Y4Co3Ni [Pmm2] / r2SCAN / field gradient Vzz (Ni) 1.88 ×10²¹ V/m² / field gradient's asymmetry (Ni) 0.56 / quadrupole coupling size (Ni) 7.36 MHz / highest NQR line (Ni) 3.87 MHz
YHgPb2 [P4/mmm] / r2SCAN / field gradient Vzz (Y) -0.30 ×10²¹ V/m² / field gradient's asymmetry (Y) 0.00 / field gradient Vzz (Pb) 50.6 ×10²¹ V/m² / field gradient's asymmetry (Pb) 0.16
ScCo3Al2 [P-3m1] / r2SCAN / field gradient Vzz (Sc) 0.41 ×10²¹ V/m² / field gradient's asymmetry (Sc) 0.85 / quadrupole coupling size (Sc) 2.19 MHz / highest NQR line (Sc) 0.434 MHz
Sc8RuGa2 [C2/m] / r2SCAN / field gradient Vzz (Ru) -12.0 ×10²¹ V/m² / field gradient's asymmetry (Ru) 0.55 / quadrupole coupling size (Ru) 134 MHz / highest NQR line (Ru) 38.1 MHz / field gradient Vzz (Ga) -2.67 ×10²¹ V/m² / field gradient's asymmetry (Ga) 0.81
Ba2Cu2In [Cmmm] / r2SCAN / field gradient Vzz (Ba) -4.79 ×10²¹ V/m² / field gradient's asymmetry (Ba) 0.28 / quadrupole coupling size (Ba) 27.3 MHz / highest NQR line (Ba) 13.8 MHz / field gradient Vzz (Cu) 5.45 ×10²¹ V/m² / field gradient's asymmetry (Cu) 0.14
LaAu4Ge2 [P4_2/mnm] / r2SCAN / field gradient Vzz (La) -8.34 ×10²¹ V/m² / field gradient's asymmetry (La) 0.61 / quadrupole coupling size (La) 41.6 MHz / highest NQR line (La) 8.55 MHz / field gradient Vzz (Ge) -8.47 ×10²¹ V/m² / field gradient's asymmetry (Ge) 0.34
CuCd2V2O8 [P-1] / r2SCAN+U / field gradient Vzz (V) 1.65 ×10²¹ V/m² / field gradient's asymmetry (V) 0.55 / quadrupole coupling size (V) 2.07 MHz / highest NQR line (V) 0.430 MHz
Eu3(BO3)2 [C2/c] / r2SCAN / field gradient Vzz (B) 2.66 ×10²¹ V/m² / field gradient's asymmetry (B) 0.03 / quadrupole coupling size (B) 2.61 MHz / highest NQR line (B) 1.30 MHz
Ga4HCl6 [Pmn2_1] / r2SCAN+rVV10 / field gradient Vzz (H) 1.26 ×10²¹ V/m² / field gradient's asymmetry (H) 0.01 / quadrupole coupling size (H) 0.087 MHz / highest NQR line (H) 0.066 MHz
Pd5Se [Cmmm] / r2SCAN / field gradient Vzz (Se) 5.03 ×10²¹ V/m² / field gradient's asymmetry (Se) 0.27
CaIn4SnS8 [R3m] / r2SCAN+rVV10 / field gradient Vzz (Ca) -0.84 ×10²¹ V/m² / field gradient's asymmetry (Ca) 0.00 / quadrupole coupling size (Ca) 0.826 MHz / highest NQR line (Ca) 0.177 MHz / field gradient Vzz (Sn) -4.27 ×10²¹ V/m² / field gradient's asymmetry (Sn) 0.00
pyrite-type zinc dioxide / r2SCAN / field gradient Vzz (Zn) 0.31 ×10²¹ V/m² / field gradient's asymmetry (Zn) 0.00 / quadrupole coupling size (Zn) 0.925 MHz / highest NQR line (Zn) 0.277 MHz / field gradient Vzz (O) 28.6 ×10²¹ V/m² / field gradient's asymmetry (O) 0.00
La4MgAl2 [R-3m] / r2SCAN / field gradient Vzz (Mg) -0.18 ×10²¹ V/m² / field gradient's asymmetry (Mg) 0.00 / quadrupole coupling size (Mg) 0.888 MHz / highest NQR line (Mg) 0.266 MHz / field gradient Vzz (Al) -0.27 ×10²¹ V/m² / field gradient's asymmetry (Al) 0.00
Sr3Ta2O8 [C2/c] / r2SCAN / field gradient Vzz (Ta) 17.7 ×10²¹ V/m² / field gradient's asymmetry (Ta) 0.95 / quadrupole coupling size (Ta) 1358 MHz / highest NQR line (Ta) 263 MHz
Ba6AuIn2N [P2_1/c] / r2SCAN / field gradient Vzz (In) -2.65 ×10²¹ V/m² / field gradient's asymmetry (In) 0.90 / quadrupole coupling size (In) 49.4 MHz / highest NQR line (In) 7.67 MHz / field gradient Vzz (N) -0.42 ×10²¹ V/m² / field gradient's asymmetry (N) 0.22
Mo4Mn [I4/m] / r2SCAN / field gradient Vzz (Mo) 1.55 ×10²¹ V/m² / field gradient's asymmetry (Mo) 0.04 / quadrupole coupling size (Mo) 0.824 MHz / highest NQR line (Mo) 0.247 MHz / field gradient Vzz (Mn) -0.10 ×10²¹ V/m² / field gradient's asymmetry (Mn) 0.00